When the PtTi4S8(0 0 1) surface in #12 (terminated by 2 S, with PtTi2 beneath) is calculated with r2SCAN, the vacuum work function is 5.2 eV. When the La3WO7(0 0 1) surface in #11 (terminated by a half-occupied layer of O, with O beneath, from the bulk band edges) is calculated with r²SCAN+U, the ionization energy is 3.8 eV. When the point defect v(Cd) in ordered CdTe0.5Se0.5 in #122 is calculated with r²SCAN+rVV10 with HSE06 band edges, the charge-state transition level (+2/0) referenced to the VBM is 0.18 eV, the charge-state transition level (+2/0) under the CBM is 1.29 eV, the charge-state transition level (0/-1) referenced to the VBM is 0.62 eV, the charge-state transition level (0/-1) under the CBM is 0.85 eV, the charge-state transition level (-1/-2) referenced to the VBM is 0.65 eV and the charge-state transition level (-1/-2) under the CBM is 0.82 eV. When the point defect F(Se) in ordered CdSe0.5S0.5 in #115 (Δμ at the growth limit of lowest defect ΔH_f) is calculated with r²SCAN+rVV10 with HSE06 band edges (remark: further charges may be stable), the E_form at the VBM (q = +1) is -0.32 eV and the E_form at the VBM (q = -1) is 3.03 eV. When the GaRuF6(10-14) surface in #148 (F-terminated, with F and GaRuF2 beneath, from the bulk band edges) is calculated with r2SCAN, the conduction band minimum below the vacuum level is 6.2 eV. When the Y2Ru2In(1 0 1) surface in #71 (terminated by a half-occupied layer of In, with Y beneath) is calculated with r2SCAN, the mean in-plane tensile surface stress is 2.2 N/m. When the kagome Fe3Sn2(01-12) surface (Sn-terminated, with 2 Fe beneath) is calculated with r2SCAN, the surface energy σ is 1.2 J m⁻². We ran r²SCAN+rVV10 on the (001) surface of Sb4(P2Se6)3 in P21/c (ending in Se over Se, from the bulk band edges) and found that its ionization energy is 5.8 eV. When the point defect O(i) in LaSbO4 in #14 (Δμ at the growth limit of lowest defect ΔH_f) is calculated with r²SCAN with HSE06 band edges, the E_form at the VBM (q = +2) is 0.06 eV, the E_form at the VBM (q = +1) is 0.79 eV, the E_form at the VBM (q = 0) is 1.98 eV, the E_form at the VBM (q = -1) is 5.03 eV and the E_form at the VBM (q = -2) is 7.55 eV. We ran HSE06 on the (011) surface of CuMoF6 in P-1 (ending in half a plane of Cu over F, from the bulk band edges) and found that its conduction band minimum below the vacuum level is 5.6 eV. When the point defect F(i) in SrCuSF in #129 (Δμ at the growth limit of lowest defect ΔH_f) is calculated with r²SCAN with HSE06 band edges (remark: further charges may be stable), the ΔH_f (E_F = E_VBM + E_g/2) is 1.31 eV. We ran r²SCAN+rVV10 on the ordered Mg0.5Hg0.5Se(01-18) surface in #160 (MgHgSe2-terminated, with MgHgSe2 beneath, from the bulk band edges) and found that its ionization energy is 5.9 eV. We ran r²SCAN+U+rVV10 on FePdCl5 in #15 and found that its E_vac − E_CBM (monolayer) is 6.33 eV, its geometric thickness of one layer (without vdW radii) is 5.43 angstrom, its center-to-center distance between adjacent layers in the bulk is 5.72 angstrom and its shortest interlayer contact distance d_min is 3.27 angstrom. We ran r²SCAN+rVV10 with HSE06 band edges on F on O's site in PdSeO3 in P21/m (site 4f at 0.3 0.54 0.29, in equilibrium with the phases into which the crystal would decompose) and found that its ΔH_f (E_F = E_VBM + E_g/2) is 1.14 eV. We ran r²SCAN+rVV10 on the (001) surface of Ag2TeSe3 in Cc (ending in 2 Se over Ag2Te and, on the other side, ending in Se over Ag2Te) and found that its surface energy γ̄ (mean of top and bottom surfaces) is 0.49 J m⁻² and its average isotropic surface stress (positive = tensile) is 0.3 N/m. When the CuAu-ordered CuInS2(0 0 1) surface (terminated by a half-occupied layer of Cu, with S beneath, from the bulk band edges) is calculated with r2SCAN, the ionization energy is 4.9 eV. As measured, CuInS2 (I-42d) has an ionisation energy of 5.05 eV. When the ordered Hg0.5Cd0.5O(1 1 -1) surface in #12 (O-terminated, with HgCd beneath, from the bulk band edges) is calculated with r2SCAN, the conduction band minimum below the vacuum level is 4.6 eV. We ran HSE06 on the point defect H(i) in Ag2CdSnS4 in #121 (remark: further charges may be stable) and found that its charge-state transition level (+1/-1) referenced to the VBM is 1.27 eV and its charge-state transition level (+1/-1) under the CBM is 0.04 eV. When CaPt2O4 in #131 is calculated with r2SCAN, the E_f is -1.3 eV atom⁻¹. We ran r2SCAN on a neutral W vacancy in B19 WIr in Pmma (W-rich) and found that its formation enthalpy is 3.3 eV. When a dilute As solute in SrNiGe3 in I4mm is calculated with r2SCAN (remark: it replaces Ge), the solution energy at the solubility limit is 0.52 eV and the change in volume on solute incorporation is 1.1 Å³ per solute atom. When a random solid solution of Rh0.5Al1.5O3 in #167 is calculated with r2SCAN, the E_f is -2.7 eV atom⁻¹. We ran r²SCAN+U+rVV10 on RbTl2MoBr8 in #10 and found that its shortest Mo–Br bond length is 2.59 angstrom, its shortest Tl–Br bond length is 2.97 angstrom and its shortest Rb–Br bond length is 3.37 angstrom. We ran CCSD(T) embedded in RPA+ on N migration by the vacancy mechanism in ZrSiO4 (zircon-type, on O's site, paired with a vacancy of O, charge -1) (remark: At the highest saddle the closed shell isn't the lowest electronic state; A doubles amplitude reaches 0.20, so one determinant may be a poor start; this method missed its lab check) and found that its migration energy for three-dimensional diffusion is 4.08 eV.